Simulation summary

With HSE06//r²SCAN+rVV10, we obtain for the removal of one surface atom as H2O(g) on a-SiO2 (free OH termination) + 5.5 HF(ads)/nm² in a rearranged geometry (surface unit cell of 1.45 nm²) (remark: not checked against measurements; a rebuilt layer, which a real surface needn't reach; an upper bound; one patch of a glass that a learned potential made) a removal energy (at the easiest site found, with any ligands taken from the surface) of 0.39 eV.

Calculations on an F atom (bonded to Hf; one of 2 alike) of intact adsorbed HfF4 on a-Si2N2O carrying 1.7 NH2, 3.4 OH and 3.4 NH groups per square nanometre (at a coverage of 0.85/nm²) with r²SCAN+rVV10 (remark: one small patch, and a learned potential made the glass; the surface is metastable, as it has a lower form) yield a bond length F-Hf of 1.91 Å and a height above the adsorbate-free surface's top heavy atom of 2.3 Å.

Calculations on an ordered monolayer of the thiol C12H23F3S (R-SH → RS* + H*, R = 12,12,12-trifluorododecyl, H* on a surface anion) on bare AlN(10-10) (2.59 molecules per nm², 2 per cell) with rev-vdW-DF2 (remark: not checked against measurements) yield a reaction energy per molecule (from the uncoated surface and the gas, negative if favourable) of -3.95 eV and a reaction energy per area (from the uncoated surface and the gas, negative if favourable) of -10.2 eV/nm².

With r²SCAN+rVV10, we obtain for wurtzite AlN co-doped with Li (12.5% of cation sites) and Hf (25% of cation sites) (σ = 0, Al30Hf12Li6N48 SQS (one configuration), homogeneous P reversal, wurtzite → h-BN-like → inverted wurtzite) a mean travel of the anions relative to the cations of 0.956 Å and an effective charge of an anion over its travel of -3.03 e.

With r²SCAN+rVV10, we obtain for the band of the In-O stretch of O bonded to Hf and three In (mixed with the In-O stretch of O bonded to Hf and two In; symmetric Hf-Cl stretch of Cl bonded to Hf; one mode per cell) at the reacting site after the step HfCl4 → HfCl3* + Cl* on clean bixbyite In2O3(111) (1.8 nm² supercell) (remark: not checked against measurements; the product may have lower forms; less sure, as it couples to atoms that were held) an infrared intensity (per cell, field normal to the surface) of 14 km/mol.

With HISS + transition-state theory with a kT/h prefactor, we obtain for a Ga dangling bond (back-bonds to two As and one O) near Al2O3 on In0.5Ga0.5As(001) with a cation-terminated surface (0.5 Å into the In0.5Ga0.5As from interface 1, the upper cation-terminated (001) face of In0.5Ga0.5As against Al2O3, total charge 0, reaction: Ga-H + H2O → Ga-OH + H2) (remark: one path at one site in one model; the products have a lower arrangement; not checked against measurements) a log10 of the zero-point-corrected reverse rate per second (at 125 °C) of -1.9 and a log10 of the zero-point-corrected reverse rate per second (at 400 °C) of 4.4.

Calculations on a 5-atom Sn cluster on Ru(0001) covered by a full monolayer of H in fcc hollow sites (lowest-energy 2D structure, lying flat) with r²SCAN+rVV10 yield a shortest Sn-Sn distance within the cluster of 3.05 Å, a shortest distance to a surface H atom of 2.12 Å, a net Bader charge on the cluster of 1.90 e, a net Hirshfeld spin moment on the cluster of 0.0 μB and an adhesion energy against the free cluster frozen in this shape (positive if bound) of 8.45 eV.

With hybrid DFT (HSE06), we obtain for a complex of an arsenic antisite on the boron site and an arsenic antisite on the boron site in cubic BAs (F-43m) (charge-state-specific ground-state geometry) (remark: not checked against measurements) a transition level above valence band (+1/0) of 0.99 eV, a pressure coefficient of the transition level's height above the valence band (+1/0) of -2 meV/GPa and a pressure coefficient of the transition level's depth below the conduction band (+1/0) of -5 meV/GPa.

With optB86b-vdW, we obtain for a bilayer of GaSe-type GaInS2 (S-Ga-In-S from the bottom) on GaSe in AbbA AccA stacking (stacking written from the bottom layer up, anion sites capitalized, lattice mismatch fully accommodated by strain) (remark: not checked against measurements) an electrostatic potential step (vacuum above minus below) of -310.3 mV.

With HSE06 on r²SCAN geometries, we obtain for InAlP2 (P-4m2) with Si on 6.25% of the P sites (1.4×10²¹ cm⁻³) (ordered alloy, periodic array of neutral dopants, at the undoped r2SCAN lattice, no spin-orbit coupling) (remark: not checked against measurements; unreliable, as the coarse k-mesh may polarize the carriers falsely; its carriers are neither clearly free nor bound) a spin splitting of the conduction band edge (minority minus majority) of 0.025 eV.

Calculations on the gas-phase insertion Ta(CH3)3Cl2 + SiCl2 → Ta(SiCl2CH3)(CH3)2Cl2 with r²SCAN-D4//ωB97X-D3(BJ) (remark: the same calculation in ωB97M-V missed its lab check on transition metals' reaction enthalpies) yield a reaction enthalpy at 298 K of -176.9 kJ/mol.

With hybrid DFT (HSE06), we obtain for a complex of titanium-site magnesium and titanium-site aluminum in rutile TiO2 (P4_2/mnm) (charge 0, spin 1/2, about C1 symmetry, nucleus: Mg with 6 O at 1.99 to 2.29 Å, part of the defect, 2.98 Å from the atom with the most spin) (remark: a lower, rearranged state exists; the isotropic part lacks core polarization) a principal ²⁵Mg hyperfine value (smallest in size) of 0.52 MHz, a principal ²⁵Mg hyperfine value (middle in size) of 0.61 MHz and a principal ²⁵Mg hyperfine value (largest in size) of -0.78 MHz.